Computed values

formula  case  theory  remark  net Ru GPC at 100 °C [atoms/nm²]
thermal ALD cycle RuH₂(PF₃)₄ / purge / CH₃CH(CH₃)OH / purge for Ru on Ru(0001)  doses: 10 Pa for 2 s then 100 Pa for 10 s, with 5 s purges  a mean-field microkinetic model on r2SCAN+rVV10//rev-vdW-DF2 (worse than guessing on published processes)  this model missed its lab check; no growth of Ru, with solid C favoured; that may be false, as this functional puts deposition too far uphill; not yet steady  0.11